According to G₀W₀@r²SCAN, LiSrAs (Pnma) has a G₀W₀ valence-band complexity factor of 0.9, a G0W0 hole effective mass along the lightest direction of 0.34 mₑ, a G₀W₀ quasiparticle hole mass in the direction of largest mass of 0.79 mₑ, an assured Fermi surface complexity factor for holes from G0W0 of 0.9 and an assured hole density-of-states effective mass (G0W0) of 0.47 mₑ.
At the G₀W₀@r²SCAN level, lanthanum lutetium oxide (Pnma) shows a G₀W₀ valence-band complexity factor of 3.1, a G0W0 hole effective mass along the lightest direction of 1.14 mₑ, a G₀W₀ quasiparticle hole mass in the direction of largest mass of 2.01 mₑ, an assured Fermi surface complexity factor for holes from G0W0 of 1.1 and an assured hole density-of-states effective mass (G0W0) of 1.23 mₑ.
According to G₀W₀@r²SCAN, Mg2HgSe3 (Cc) has a G₀W₀ valence-band complexity factor of 1.4, a G0W0 hole effective mass along the lightest direction of 0.63 mₑ, a G₀W₀ quasiparticle hole mass in the direction of largest mass of 2.56 mₑ, an assured Fermi surface complexity factor for holes from G0W0 of 1.4 and an assured hole density-of-states effective mass (G0W0) of 1.39 mₑ.
According to G₀W₀@r²SCAN, La3AlO6 (R-3) has a G₀W₀ valence-band complexity factor of 3.7, a G0W0 hole effective mass along the lightest direction of 4.51 mₑ, a G₀W₀ quasiparticle hole mass in the direction of largest mass of 7.64 mₑ, an assured Fermi surface complexity factor for holes from G0W0 of 3.7 and an assured hole density-of-states effective mass (G0W0) of 12.13 mₑ.
According to G₀W₀@r²SCAN, AgMg2InTe4 (I-42m) has a G₀W₀ valence-band complexity factor of 1.8, a G0W0 hole effective mass along the lightest direction of 0.65 mₑ, a G₀W₀ quasiparticle hole mass in the direction of largest mass of 0.72 mₑ, an assured Fermi surface complexity factor for holes from G0W0 of 1.8 and an assured hole density-of-states effective mass (G0W0) of 1.00 mₑ.
At the G₀W₀@r²SCAN level, CaIn2P2 (P63/mmc) shows a G₀W₀ valence-band complexity factor of 2.6, a G0W0 hole effective mass along the lightest direction of 0.10 mₑ, a G₀W₀ quasiparticle hole mass in the direction of largest mass of 0.94 mₑ, an assured Fermi surface complexity factor for holes from G0W0 of 2.6 and an assured hole density-of-states effective mass (G0W0) of 0.46 mₑ.
According to G₀W₀@r²SCAN, SrIn2P2 (P63/mmc) has a G₀W₀ valence-band complexity factor of 1.9, a G0W0 hole effective mass along the lightest direction of 0.09 mₑ, a G₀W₀ quasiparticle hole mass in the direction of largest mass of 0.63 mₑ, an assured Fermi surface complexity factor for holes from G0W0 of 1.9 and an assured hole density-of-states effective mass (G0W0) of 0.31 mₑ.
At the G₀W₀@r²SCAN level, ilmenite-type magnesium titanium trioxide shows a G₀W₀ valence-band complexity factor of 7.7, a G0W0 hole effective mass along the lightest direction of 3.80 mₑ, a G₀W₀ quasiparticle hole mass in the direction of largest mass of 4.78 mₑ, an assured Fermi surface complexity factor for holes from G0W0 of 3.3 and an assured hole density-of-states effective mass (G0W0) of 9.43 mₑ.